| Crystal | System | Method | Remark | Result |
|---|---|---|---|---|
| breaking by water, helped by H₃PO₄, of the Si-Si bond of an edge SiHF-Si on a ten-atom silicon cage capped with H (a (100)-face cluster model of silicon), in aqueous solution | explicit solvation by 3 further H2O, 1 mol dm⁻³ etchant, by an associative mechanism | ωB97M-V/SMD//B3LYP-D4 | this method missed its lab check | ΔE‡_elec(gas) contribution to ΔG‡ (25 °C) 65.4 kJ/mol; continuum solvation contribution to the Gibbs energy of activation at 25 °C -23.9 kJ/mol; vibrational zero-point term in the activation Gibbs energy at T = 25 °C -10.0 kJ/mol; thermal enthalpy correction to ΔG‡ (excluding ZPE) at 25 °C -1.8 kJ/mol; activation entropy term −TΔS‡ at 25 °C 61.0 kJ/mol |
| a-InGaZnO (In:Ga:Zn = 1:1:2) | Ga atom (with a share of the trapped electrons; neighbours O at 1.87, 1.93 and 1.93 Å; nearest metal Zn at 2.58 Å; 1.62 Å from the defect) at an O vacancy (charge 0; the missing O was bonded to 1 Ga and 2 Zn; nearest metals Zn at 1.6 Å, Ga at 1.6 Å, Zn at 2.1 Å, Zn at 3.3 Å and Ga at 3.3 Å) | HSE06 ΔSCF on r²SCAN geometries | not checked against measurements; a learned potential made the glass; includes a lasting rearrangement of the glass | XPS chemical shift ΔE_b of the Ga 2p level relative to its mean in the defect-free film -0.58 eV |
| Hf₀.₅Zr₀.₅O₂ (polar orthorhombic Pca2₁) doped with Sr on 3.12% of the cation sublattice and charge-balanced by vacancies on 1.56% of O sites | film orientation (001), biaxial strain +1%, one Zr₁₆Hf₁₅SrO₆₃ SQS, switching path: uniform, via tetragonal | r²SCAN+rVV10 | this method missed its lab check; real films switch at far lower fields | intrinsic coercive field from max. dE/dP along the path, forward switching 11.2 MV/cm; intrinsic E_c from the steepest slope of the path (backward) 7.9 MV/cm |
| bare rutile GeO2(110) | ordered monolayer of the amine C18H39N (R-NH2 → RNH2*, R = octadecyl), 2.8 molecules per nm², 1 per cell | BEEF-vdW on rev-vdW-DF2 geometries | this kind of calculation missed its lab check; sensitive to the slab's thickness; such changes were mostly too negative | work function shift relative to the uncoated surface, from the vacuum potential step in the absence of band bending -2.75 eV |
| cubic GaAs | Si-vacancy pair (Si_As–Vac_Ga), charge -1, spin 1/2, about Cs symmetry, nucleus: Si with 3 Ga at 2.40 Å, part of the defect, 4.15 Å from the atom with the most spin | HSE | this charge is never the stable one; the isotropic part lacks core polarization | ²⁹Si isotropic hyperfine coupling constant -1.56 MHz; ²⁹Si dipolar hyperfine coupling T (A∥ = a_iso + 2T) 0.77 MHz |
| supported Zn_6 cluster on θ-TaN(0001) terminated by a complete NH layer at the next N positions | best structure from the search, no reaction with the substrate | r²SCAN+rVV10 | this method missed its lab check; includes a change of depth between the clusters; the program warned about an electronic state; the slab's magnetism may be an artefact; an idealized termination | fragmentation energy into adsorbed clusters of 3 and 3 atoms 2.37 eV |
| gaseous SnBr | name: tin monobromide | binary-encounter-Bethe (BEB) theory on G0W0 levels//ωB97X-D3(BJ) | not checked against measurements | σ_ion (total, electron impact, 50 eV) 9.69 Å²; σ_ion (total, electron impact, 70 eV) 9.32 Å²; σ_ion (total, electron impact, 100 eV) 8.36 Å²; σ_ion (total, electron impact, 200 eV) 5.93 Å²; σ_ion (total, electron impact, 500 eV) 3.19 Å²; σ_ion (total, electron impact, 1000 eV) 1.87 Å² |
| hexagonal BN | Si-Si pair (Si_B–Si_B), at the measured lattice, charge +1, spin 1/2, about C1 symmetry, nucleus: B with 3 N at 1.43 to 1.46 Å, 2.63 Å from the atom with the most spin | HSE | in a test radical the isotropic part was over 25% off the all-electron value | isotropic component of the boron-11 hyperfine interaction -1.58 MHz; axial part b of the boron-11 hyperfine tensor (where A∥ = a + 2b) 0.58 MHz |